We ran r2SCAN+rVV10 on the reaction As-Se + H2O → As-OH + H-Se of one molecule with one As-Se bond in As₂Se₃ (amorphous) (encounter complex before reaction at one typical 2.43 Å bond, first shell of attacked As: 3 Se, of departing Se: 2 As, angle at Se 98°) (remark: a learned potential made the glass) and found that its Bader charge of the attacked As is 0.55 e, its Bader charge of the leaving Se is -0.43 e, its Bader charge of the molecule's O is -1.26 e and its Bader charge of the transferred H is 0.61 e.